Computed values

[DFT-r2SCAN] In5Ga2P5As2 [R3m], at 2 GPa: lowest zone-center optical phonon frequency (negative if imaginary) = 30.51 cm^-1
[DFT-r2SCAN] Cu-Rh-Al compound CuRh2Al [No. 225]: lowest zone-center optical phonon frequency (negative if imaginary) = 185.9 cm^-1